First-principles data

HfZr (P-6m2), Y substituting for Zr, under -3% of biaxial strain in the (0001) plane, 1 in 18 by GGA-PBEsol -> substitutional energy 0.46 eV
Ni2Pd (I4/mmm), nickel-site gold (Au(Ni)), 1 out of 18 by r2SCAN meta-GGA (remark: doubtful: it includes the strain energy of another functional's geometry) -> substitutional energy 0.23 eV
Se2Te2WZr (P3m1), zirconium-site antimony (Sb(Zr)), 1 out of 4 by GGA-PBE (remark: doubtful: it includes the strain energy of another functional's geometry) -> substitutional energy 3.66 eV
Hf6NiSb2 (P31m), antimony-site germanium (Ge(Sb)), 1 out of 6 by r2SCAN meta-GGA (remark: doubtful: it includes the strain energy of another functional's geometry) -> substitutional energy -0.08 eV
InN6Sc4Y (Cm), scandium-site titanium (Ti(Sc)) (site 3 of 4), 1 out of 8 by GGA-PBEsol -> substitutional energy 0.66 eV
pyrite-type gold diantimonide, gold-site silver (Ag(Au)), 1 out of 8 by SevenNet-l3i5 (machine-learned potential) -> substitutional energy 0.51 eV
LiZnSb (Pmmn), Cd substituting for Li, under +0.5% of biaxial strain in the (100) plane, 1 in 8 by SevenNet-0 (machine-learned potential) -> substitutional energy 1.34 eV
GaInTe2, gallium-site cadmium (Cd(Ga)) in a sheet, 1 out of 9 by MACE-MPA-0 (machine-learned potential) -> substitutional energy 0.33 eV
CGeSi2 (R3m), carbon-site arsenic (As(C)), 1 out of 7 by PW91 (remark: doubtful: it includes the strain energy of another functional's geometry) -> substitutional energy -1.02 eV
Al2As3Ga2P (Pm), gallium-site silicon (Si(Ga)) (next to 2 As and 2 P), 1 out of 8 by GGA-PBE (remark: doubtful: it includes the strain energy of another functional's geometry) -> substitutional energy 1.49 eV
CN2TiW2 (P-6m2), tungsten-site molybdenum (Mo(W)), 1 out of 8 by PET-OMat-S (machine-learned potential) -> substitutional energy -0.10 eV
GeIrPd (P4/nmm), germanium-site aluminum (Al(Ge)), 1 out of 8 by PET-MAD-S 1.6 (machine-learned potential) -> substitutional energy -0.58 eV